Simulation summary

Crystal & Space group & System & Functional & Remark & Result \\
\hline
In-Ga-O in the amorphous phase (In:Ga at. ratio 1:5) & - & Ga atom (bonded to 5 O at 1.88 to 2.06 Å), sample 5, generated by quenching, no defect introduced & HSE06 on r2SCAN geometries & such values missed their lab check; a learned potential made the glass & gallium-71 quadrupolar coupling C_Q 19.1 MHz \\
rutile tin dioxide & - & Ag$_{\mathrm{Sn}}$ center, charge -1, spin 1, about D2h symmetry, nucleus: Sn with 6 O at 2.02 to 2.08 Å, 3.71 Å from the atom with the most spin, mean of 4 alike & PBEsol on HSE06 geometries & the isotropic part lacks core polarization & ¹¹⁹Sn isotropic hyperfine parameter 2.12 MHz; axial component b of the tin-119 hyperfine tensor (A∥ = A$_{iso}$ + 2b) -2.71 MHz \\
hydroxylated wurtzite ZnO(0001) surface with 5.6 OH per nm² in bridge sites & - & O atom (bonded to C; 4.7 Å above the adsorbate-free surface's top heavy atom) of intact adsorbed Mo(CO)6, adsorption density 0.92 nm⁻² & r2SCAN ΔSCF on r2SCAN+rVV10 geometries & its lab check passed, but had no case like this; the slab has an unscreened polarization field; a bond of the surface opens & final-state contribution to the O 1s core-level shift relative to the substrate peak 0.70 eV \\
copper (Cu) & Fm-3m & (111) cleavage through a layer of substitutional S on Cu sites, S areal density 6.03 nm⁻², i.e. 1 per 3 in-plane primitive cells, uncharged cell, interlayer spacing 2.06 Å at the cut & r2SCAN & - & traction at a rigid opening displacement of 0.25 Å 10.1 GPa; traction at a rigid opening displacement of 0.45 Å 11.8 GPa; traction at a rigid opening displacement of 0.65 Å 11.3 GPa; traction at a rigid opening displacement of 0.9 Å 9.66 GPa; traction at a rigid opening displacement of 1.4 Å 5.79 GPa; traction at a rigid opening displacement of 2.2 Å 1.96 GPa \\
transition state of the gas-phase protolysis Ru(acac)2(CO)2 + N2H4 → Ru(NH2NH)(acac)(CO)2 + Hacac & - & singlet path; Hacac: acetylacetone (enol), acac: acetylacetonate & ωB97X-D3(BJ) & - & bond-breaking Ru···O distance 2.08 Å; Mayer bond order of the breaking Ru–O bond 0.37; bond-breaking H···N distance 2.43 Å; Mayer bond order of the breaking H–N bond 0.03; r(Ru–N) for the bond being formed 2.05 Å; Mayer bond index for the forming Ru-N bond 0.78 \\
the gas-phase protolysis NbH3Cl2 + H2 → NbH4Cl + HCl & - & - & collision-limit rate theory on PBE0-D3(BJ)//ωB97X-D3(BJ) & the same calculation in ωB97M-V missed its lab check on rates; no saddle was found, and the real rate may be far lower & log10 rate constant (upper bound, cm3 molecule-1 s-1, 100 °C, high-P limit) -35.5; log10 rate constant (upper bound, cm3 molecule-1 s-1, 200 °C, high-P limit) -29.6; log10 rate constant (upper bound, cm3 molecule-1 s-1, 300 °C, high-P limit) -25.7; log10 rate constant (upper bound, cm3 molecule-1 s-1, 400 °C, high-P limit) -23.0 \\
amorphous Ga-Zn oxide (Ga:Zn = 1:5) & - & O atom (bonded to 1 Ga and 3 Zn; 1.71 Å from the defect) at an O vacancy holding two H (charge +2; as one H on metal and a hydroxyl; the missing O was bonded to 4 Zn; nearest metals Zn at 1.9 Å, Zn at 2.0 Å, Zn at 2.4 Å, Zn at 2.7 Å and Zn at 3.5 Å) & HSE06 on r2SCAN geometries & such values missed their lab check; a learned potential made the glass & C_Q(¹⁷O) -3.49 MHz \\
O-terminated TiN(111) (a full O layer at the next N sites) with H on 1/3 of the O atoms & - & band of the antisymmetric Si-C stretch of CH3 bonded to Si (mixed with the rock of CH3 bonded to Si; 2 modes per cell) at the reacting site after the step O-H* + SiMe3(NMe2) → O-SiMe3* + HNMe2, cell area 0.9 nm² & rev-vdW-DF2 & not checked against measurements; an idealized termination; the product may have lower forms & IR intensity per cell from the dynamic dipole normal to the surface 0.0 km/mol \\
cubic indium oxide & - & N$_{\mathrm{O}}$–Ge$_{\mathrm{In}}$ center, charge +3, C1 symmetry, local vibrational mode: the highest of 2, mainly a stretch of O-N & HSE06 at r2SCAN's lattice & its lab check passed, but had no case like this & harmonic vibrational frequency 1175 1/cm \\
an O vacancy near the interface of SiO2 on GaN(1-100) & - & 0.7 Å into the amorphous SiO2 from interface 1, total charge 0, reaction: the O vacancy + H2 → 2 H on its cations & HSE06 & one path at one site in one model; an end point may not be fully relaxed; the path dips below its start; not checked against measurements & initial-state energy, E$_{IS}$, with the lone neutral site and H$_{2}$ in the gas phase as the energy zero 0.37 eV \\
gaseous WF5(NHtBu) & - & name: (tert-butylamido)pentafluorotungsten & G0W0@ωB97X-D3(BJ)//ωB97X-D3(BJ) & not checked against measurements & binding energy of occupied level 19 counted down from the HOMO, degenerate levels counted once 17.9 eV; binding energy of occupied level 20 counted down from the HOMO, degenerate levels counted once 18.5 eV; binding energy of occupied level 21 counted down from the HOMO, degenerate levels counted once 19.5 eV; binding energy of occupied level 22 counted down from the HOMO, degenerate levels counted once 23.1 eV; binding energy of occupied level 23 counted down from the HOMO, degenerate levels counted once 25.1 eV; binding energy of occupied level 24 counted down from the HOMO, degenerate levels counted once 28.5 eV \\
monoclinic hafnium oxide & P2$_{1}$/c & W$_{\mathrm{Hf}}$–Sr$_{\mathrm{Hf}}$ center, charge -1, spin 1/2, about C1 symmetry, nucleus: O with 1 W at 1.91 Å, 1 Hf at 2.07 Å and 1 Sr at 2.46 Å, 1.91 Å from the atom with the most spin & PBEsol on HSE06 geometries & the sign means little, as η is near 1 & ¹⁷O nuclear quadrupole coupling e²Qq/h -2.71 MHz \\